First-principles data

[RPBE//r2SCAN+rVV10] initially bare Mo(100), after adsorbing 5.1 Cl per nm², reaction 1/2 Cl2(g) → Cl(surface), 0.79 nm² cell (remark: r2SCAN+rVV10 missed its lab check; a rebuilt layer, which a real surface needn't reach; r2SCAN+rVV10's magnetism here may be an artefact): mean reaction energy (from zero up to this coverage) = -2.84 eV, mean reaction energy (from 2.5 per nm² up to this coverage) = -2.81 eV
[r2SCAN+rVV10] initially bare Al(100), after adsorbing 3.1 O per nm², reaction O(g) → O(surface), 1.27 nm² cell (remark: this method missed its lab check; a rebuilt layer, which a real surface needn't reach): mean reaction energy (from zero up to this coverage) = -7.49 eV
[r2SCAN+rVV10] rearranged form of α-cristobalite SiO2(101) with NH2, after replacing 3.7 NH2 per nm² by Cl, reaction NH2(surface) + HCl(g) → Cl(surface) + NH3(g), 1.63 nm² cell (remark: not checked against measurements; the surface is metastable, as it has a lower form): mean reaction energy (from zero up to this coverage) = -0.29 eV, mean reaction energy (from 2.5 per nm² up to this coverage) = -0.26 eV
[rev-vdW-DF2//r2SCAN+rVV10] Si0.5Ge0.5(100)-(2×1) precovered with 1 ML H (one per dimer atom), after adsorptive uptake of 19.6 O/nm², reaction O(g) → O(surface), surface area of 1.23 nm² per cell (remark: r2SCAN+rVV10 missed its lab check on metals; a rebuilt layer, which a real surface needn't reach; one random arrangement of the alloy): mean reaction energy (from zero up to this coverage) = -6.69 eV
[HSE06//r2SCAN+rVV10] chlorine-modified amorphous HfO2 (bare starting surface, 0.8 substitutions/nm², each replacing one O with 2 Cl), reaction O(surface) + Cl2(g) → 2 Cl(surface) + 1/2 O2(g), surface area of 1.20 nm² per cell (remark: not checked against measurements; one patch of a glass that a learned potential made): mean reaction energy (from zero up to this coverage) = -1.89 eV
[r2SCAN+rVV10] Si(111):Cl with one Cl on every top-layer Si atom, plus 1.7 adsorbed Cl per nm², reaction 1/2 Cl2(g) → Cl(surface), surface area of 1.15 nm² per cell (remark: this method missed its lab check on metals; a rebuilt layer, which a real surface needn't reach): mean reaction energy (from zero up to this coverage) = -0.44 eV
[r2SCAN+rVV10] Ge(100)-p(2×2) + 3.1 Br/nm², adsorbed on the bare buckled-dimer surface, reaction Br(g) → Br(surface), surface area of 1.28 nm² per cell (remark: this method missed its lab check on metals): mean reaction energy (from zero up to this coverage) = -3.18 eV
[rev-vdW-DF2//r2SCAN+rVV10] NiAl(110) surface carrying 17.3 adsorbed bromine atoms per nm², with no adsorbates beforehand, reaction HBr(g) → Br(surface) + 1/2 H2(g), surface area of 0.92 nm² per cell (remark: r2SCAN+rVV10 missed its lab check; a rebuilt layer, which a real surface needn't reach): mean reaction energy (from zero up to this coverage) = -0.84 eV
[rev-vdW-DF2//r2SCAN+rVV10] fluorinated α-Al2O3(0001) surface bearing 15.3 bridging F/nm², after 2.2 O/nm² were each substituted by 2 F, reaction O(surface) + F2(g) → 2 F(surface) + 1/2 O2(g), surface area of 1.37 nm² per cell (remark: not checked against measurements; a rebuilt layer, which a real surface needn't reach): mean reaction energy (from zero up to this coverage) = -3.54 eV
[RPBE//r2SCAN+rVV10] initially bare Pt(111), after adsorbing 11.2 H per nm², reaction 1/2 H2(g) → H(surface), 0.80 nm² cell (remark: r2SCAN+rVV10 missed its lab check; r2SCAN+rVV10's magnetism here may be an artefact): mean reaction energy (from zero up to this coverage) = -0.26 eV, mean reaction energy (from 7.5 per nm² up to this coverage) = -0.18 eV
[RPBE//r2SCAN+rVV10] hydroxyl-covered β-Ga2O3(010) (5.8 bridging and 5.8 terminal OH/nm²) after OH-to-F ligand exchange at 11.6 sites/nm², reaction OH(surface) + HF(g) → F(surface) + H2O(g), surface area of 1.37 nm² per cell (remark: not checked against measurements; a rebuilt layer, which a real surface needn't reach): mean reaction energy (from zero up to this coverage) = -0.20 eV, mean reaction energy (from 8.7 per nm² up to this coverage) = 0.11 eV
[r2SCAN+rVV10] initially bare InP(110), after adsorbing 10.9 Cl per nm², reaction 1/2 Cl2(g) → Cl(surface), 1.47 nm² cell (remark: this method missed its lab check on metals; a rebuilt layer, which a real surface needn't reach): mean reaction energy (from zero up to this coverage) = -1.72 eV, mean reaction energy (from 8.2 per nm² up to this coverage) = -1.47 eV
[r2SCAN+rVV10] Ru(10-10) slab, initially bare, with O surface coverage of 17.4 atoms per square nanometre, reaction H2O(g) → O(surface) + H2(g), surface area of 0.92 nm² per cell (remark: this method missed its lab check; a rebuilt layer, which a real surface needn't reach; r2SCAN+rVV10's magnetism here may be an artefact): mean reaction energy (from zero up to this coverage) = 0.34 eV
[HSE06//r2SCAN+rVV10] HBr/TiO2(110) (rutile, 3.5 molecules nm⁻² adsorbed on the clean surface), reaction HBr(g) → HBr(surface, split or whole), surface area of 1.15 nm² per cell (remark: not checked against measurements; sensitive to the slab's thickness): mean reaction energy (from zero up to this coverage) = -0.98 eV, mean reaction energy (from 2.6 per nm² up to this coverage) = -0.70 eV
[rev-vdW-DF2//r2SCAN+rVV10] Cu(100) slab, initially bare, with Cl surface coverage of 15.8 atoms per square nanometre, reaction Cl(g) → Cl(surface), surface area of 1.01 nm² per cell (remark: r2SCAN+rVV10 missed its lab check; a rebuilt layer, which a real surface needn't reach): mean reaction energy (from zero up to this coverage) = -2.82 eV
[rev-vdW-DF2//r2SCAN+rVV10] initially bare Pd(110), after adsorbing 14.0 Cl per nm², reaction 1/2 Cl2(g) → Cl(surface), 0.86 nm² cell (remark: r2SCAN+rVV10 missed its lab check; a rebuilt layer, which a real surface needn't reach; its electronic state is in doubt; r2SCAN+rVV10's magnetism here may be an artefact): mean reaction energy (from zero up to this coverage) = -1.30 eV, mean reaction energy (from 9.3 per nm² up to this coverage) = -0.83 eV
[rev-vdW-DF2//r2SCAN+rVV10] rearranged hexagonal La2O3(0001) surface, hydroxylated with OH groups, with 7.5 F/nm² substituted one-for-one for OH, reaction OH(surface) + HF(g) → F(surface) + H2O(g), surface area of 1.20 nm² per cell (remark: not checked against measurements): mean reaction energy (from zero up to this coverage) = -0.78 eV, mean reaction energy (from 5.0 per nm² up to this coverage) = -0.70 eV
[RPBE//r2SCAN+rVV10] Ir(111) slab, initially bare, with I surface coverage of 3.9 atoms per square nanometre, reaction 1/2 I2(g) → I(surface), surface area of 0.76 nm² per cell (remark: r2SCAN+rVV10 missed its lab check): mean reaction energy (from zero up to this coverage) = -1.20 eV, mean reaction energy (from 1.3 per nm² up to this coverage) = -1.14 eV
[RPBE//r2SCAN+rVV10] rearranged form of amorphous Si3N4 with NH2 and NH, after replacing 3.4 NH2 per nm² by Cl, reaction NH2(surface) + HCl(g) → Cl(surface) + NH3(g), 1.16 nm² cell (remark: not checked against measurements; a rebuilt layer, which a real surface needn't reach; its edge-sharing tetrahedra may be unusually reactive; one patch of a glass that a learned potential made): mean reaction energy (from zero up to this coverage) = -0.45 eV, mean reaction energy (from 2.6 per nm² up to this coverage) = -0.47 eV
[r2SCAN+rVV10] TiN(100) surface carrying 5.6 adsorbed fluorine atoms per nm², with no adsorbates beforehand, reaction 1/2 F2(g) → F(surface), surface area of 0.71 nm² per cell (remark: not checked against measurements): mean reaction energy (from zero up to this coverage) = -4.54 eV, mean reaction energy (from 2.8 per nm² up to this coverage) = -4.46 eV
[rev-vdW-DF2//r2SCAN+rVV10] W(110) slab, initially bare, with Cl surface coverage of 3.5 atoms per square nanometre, reaction 1/2 Cl2(g) → Cl(surface), surface area of 0.85 nm² per cell (remark: r2SCAN+rVV10 missed its lab check): mean reaction energy (from zero up to this coverage) = -2.83 eV, mean reaction energy (from 1.2 per nm² up to this coverage) = -2.84 eV
[HSE06//r2SCAN+rVV10] initially clean m-ZrO2(-111) with an adsorbed HBr density of 1.5 × 10¹⁴ cm⁻², reaction HBr(g) → HBr(surface, split or whole), surface area of 1.33 nm² per cell (remark: not checked against measurements): mean reaction energy (from zero up to this coverage) = -1.87 eV, mean reaction energy (from 0.8 per nm² up to this coverage) = -1.87 eV
[RPBE//r2SCAN+rVV10] initially bare AlN(10-10), after replacing 4.3 N per nm² by 3 F each, reaction N(surface) + 3 HF(g) → 3 F(surface) + NH3(g), 0.93 nm² cell (remark: not checked against measurements; a rebuilt layer, which a real surface needn't reach): mean reaction energy (from zero up to this coverage) = -4.84 eV, mean reaction energy (from 3.2 per nm² up to this coverage) = -3.25 eV
[rev-vdW-DF2//r2SCAN+rVV10] surface-hydroxylated bixbyite Y2O3(111) (3.1 × 10¹⁴ bridging OH/cm²) after HF uptake of 4.1 × 10¹⁴ cm⁻², reaction HF(g) → HF(surface, split or whole), surface area of 1.94 nm² per cell (remark: not checked against measurements): mean reaction energy (from zero up to this coverage) = -2.06 eV, mean reaction energy (from 3.1 per nm² up to this coverage) = -1.94 eV